DFT results

crystal; space group; theory; result
In6LaSn; Cmmm; r²SCAN; "L* (CIELAB colour) 91; color coordinate a* 1; CIELAB b* (+ yellow, − blue) 3; C* value in CIELAB color space 3"
O12Si4Tl2U; C2/c; r²SCAN; "number of 6s electrons per thallium atom in filled states 1.9; Tl 6s-band center vs. VBM (occupied states) -2.39 eV; number of 6p electrons per thallium atom in filled states 0.4; Tl 6p-band center vs. VBM (occupied states) -2.63 eV; number of 6d electrons per uranium atom in filled states 1.7; U 6d-band center vs. VBM (occupied states) -3.36 eV"
Ba2F2MnS3; Pnma; r²SCAN; μ_0M 0.19 T
GeS5Sc6; C2/m; r²SCAN; "σ_abs/V for a small spherical nanoparticle in water at λ = 400–700 nm 21 μm²/μm³; σ_abs/V for a small spherical nanoparticle in water at λ = 700–1350 nm 22 μm²/μm³"
AuGdSrTe3; Cmcm; r²SCAN+rVV10; "distance to the convex hull 4 meV per atom; energy of cohesion 4.30 eV atom⁻¹; density ρ 7.50 g/cm^3; E_form (SOC) -1.367 eV atom⁻¹"
Zn3P2; Ia-3; r²SCAN; nearest-neighbour Zn–P distance 2.35 angstrom
TaSe2; C2/m; r²SCAN+rVV10; "absorptive part of the interband relative permittivity at 3 eV 3.7; absorptive part of the interband relative permittivity at 5 eV 10"
Na2CeS3; C2/m; r²SCAN; VB1–VB2 splitting 0.00 eV
PF5; P63/mmc; r²SCAN+rVV10; "B/G ratio 1.99; longitudinal sound velocity 2.99 km/s; shear sound velocity 1.64 km/s; average sound velocity 1.83 km/s; θ_Debye 235 K; minimum phonon thermal conductivity 0.65 W/m·K"
Cs3PaPu3Se8; R-3m; r²SCAN+rVV10; electron eff. mass (ab plane) 31 m0
BiNiO6Te; P-31c; r²SCAN+U; "mean Bader basin volume V_Bader of Bi 17.0 Å^3; mean Bader basin volume V_Bader of Ni 7.9 Å^3; mean Bader basin volume V_Bader of Te 8.6 Å^3; mean Bader basin volume V_Bader of O 13.2 Å^3"
C14H13NO3S; P-1; r²SCAN+rVV10; average volume per atom 9.5 A^3/atom
BaS3Sr2; Immm; HSE; calculated VBM–CBM gap 3.28 eV
FeMo2Te4; P1; r²SCAN+rVV10; DOS at the Fermi level 0.15 per eV per atom
ordered Cs0.5Rb2Na0.5Bi; P-6m2; r²SCAN+rVV10; "absorptive part of the interband relative permittivity at 0.5 eV 0.62; absorptive part of the interband relative permittivity at 0.75 eV 2.0; absorptive part of the interband relative permittivity at 1 eV 3.1; absorptive part of the interband relative permittivity at 1.25 eV 4.0; absorptive part of the interband relative permittivity at 1.5 eV 3.9; absorptive part of the interband relative permittivity at 2 eV 7.4"
KAtO3; R3m; r²SCAN; "distance to the convex hull 0.0 meV per atom; density ρ 5.87 g/cm^3; E_form (SOC) -0.870 eV atom⁻¹"
Ba2IrO3; Immm; r²SCAN; "electric field gradient V_zz at Ba -6.85 ×10²¹ V/m²; EFG asymmetry parameter η at the Ba site 0.08; magnitude of C_Q(Ba) 39.1 MHz; highest Ba NQR frequency 19.6 MHz"
C10H8N12O2Zn2; C2/c; r²SCAN+rVV10 shifted to the HSE06 gap; "long-wavelength refractive index 1.83; high-frequency relative permittivity 3.36; refractive index at 589 nm 1.89; optical anisotropy Δn in the long-wavelength limit 0.404; birefringence Δn at 589 nm 0.465; Abbe no. 19"
AsEuLi; Pnma; r²SCAN; "free-carrier plasma frequency 0.72 eV; square root of the mean-square Fermi velocity 1.93 ×10⁵ m/s; electrical resistivity times electron MFP 200 ×10⁻¹⁶ Ω m²; minimum plasma energy ħω_p 0.65 eV; maximum Drude plasma frequency 0.79 eV; ρλ product along the best axis 174 ×10⁻¹⁶ Ω m²"
LaRh2Y2; Cmcm; r²SCAN; "free-carrier plasma frequency 3.07 eV; square root of the mean-square Fermi velocity 3.64 ×10⁵ m/s; electrical resistivity times electron MFP 20.8 ×10⁻¹⁶ Ω m²; minimum plasma energy ħω_p 2.47 eV; maximum Drude plasma frequency 3.62 eV; ρλ product along the best axis 15.8 ×10⁻¹⁶ Ω m²"
CoFe3Rh2; Cmmm; r²SCAN; net magnetization 2.26 Bohr magnetons per atom
ordered HfFeIrGa0.5Al0.5; P-4m2; r²SCAN; net magnetization 0.00 Bohr magnetons per atom
ordered Hf0.75Zr0.25N; P63/mmc; r²SCAN; ρλ along the worst axis 20.6 ×10⁻¹⁶ Ω m²
Ag6F12Ra; R-3m; r²SCAN; net magnetization 0.00 Bohr magnetons per atom
HoSF; P4/nmm; r²SCAN; "electron eff. mass (ab plane) 0.30 m0; m_e* along c 0.92 m0"
C13H15NO4Zn; P-1; r²SCAN+rVV10 shifted to the HSE06 gap; "n (λ = 589 nm, E at 29° to a) 1.60; index of refraction at 589 nm for light polarized 27° from the c-axis 1.94; RI at 589 nm (vibration direction 34° from b) 2.03"
AlMnO8W2; Pc; r²SCAN+U; "electron density-of-states effective mass 4.1 m0; effective density of states in the conduction band at 300 K 2.1e+20 per cm³; E(next same-spin CB) − E(lowest CB) 0.02 eV; m_h 30 m0; hole DOS effective mass 20 m0; valence band effective density of states N_v at 300 K 2.2e+21 per cm³"
Cu2GeIn; P21/m; r²SCAN; "absorptive part of the interband relative permittivity at 3 eV 12; absorptive part of the interband relative permittivity at 5 eV 5.7"
MgPd6Sb2; C2/m; r²SCAN; "stiffness matrix element C11 190 GPa; stiffness matrix element C12 117 GPa; stiffness matrix element C13 113 GPa; stiffness matrix element C22 160 GPa; stiffness matrix element C23 108 GPa; stiffness matrix element C33 204 GPa"
GaIrTi2; Cmmm; r²SCAN; "G 81.4 GPa; elastic modulus (E) 212 GPa; Poisson ratio (ν) 0.30; density ρ 9.82 g/cm^3; bulk modulus (K) 180 GPa; A^U 0.43"
Al3Ba2Ga4Mg; P-4m2; r²SCAN; "electric field gradient V_zz at Ba 4.13 ×10²¹ V/m²; EFG asymmetry parameter η at the Ba site 0.72; magnitude of C_Q(Ba) 23.6 MHz; highest Ba NQR frequency 12.7 MHz; electric field gradient V_zz at Mg -0.94 ×10²¹ V/m²; EFG asymmetry parameter η at the Mg site 0.00"
La2PdRu; Amm2; r²SCAN; "number of 4d electrons per palladium atom in filled states 9.2; palladium 4d band centre (filled states only, Fermi level at zero) -3.28 eV"